* ZnBC (P6̄m2, no. 187): PBE density of states within about 0.2 eV of the Fermi level 0.241 states/eV per atom
* CaMnBi₂ (I4̄m2, no. 119), +1.5% uniaxial strain along [100]: PBE (remark: doubtful) density of states within about 0.2 eV of the Fermi level 0.230 states/eV per atom
* Si3GePb2 (F222), on the lattice of Si3GeSn2: PBE density of states within about 0.2 eV of the Fermi level 0.445 states/eV per atom
* ordered W₀.₆Mo₀.₄N (Cm, no. 8), -0.5% biaxial strain in the (100) plane: PBEsol density of states within about 0.2 eV of the Fermi level 0.505 states/eV per atom, energy relative to the unstrained cell 0.984 meV/atom, mean in-plane stress, positive in tension -3.179 GPa
* MoCoNiSi6 (I4mm): PBE density of states within about 0.2 eV of the Fermi level 0.320 states/eV per atom
* Fe₂CoPd (Cmmm, no. 65), +2% biaxial strain in the (010) plane, other dimensions held: PBEsol density of states within about 0.2 eV of the Fermi level 0.756 states/eV per atom, spin polarisation near the Fermi level -56.86 %, largest spin moment on one atom 2.847 μB, mean in-plane stress, positive in tension 7.232 GPa
* FeCoAl₂As₂ (R3̄m, no. 166), +2% biaxial strain in the (11-20) plane, other dimensions held: PBE density of states within about 0.2 eV of the Fermi level 0.766 states/eV per atom, spin polarisation near the Fermi level -43.68 %, largest spin moment on one atom 0.666 μB, mean in-plane stress, positive in tension 5.083 GPa
* NbSSe (R3m): LDA density of states within about 0.2 eV of the Fermi level 0.892 states/eV per atom, mean Fermi velocity 2.312 10⁵ m/s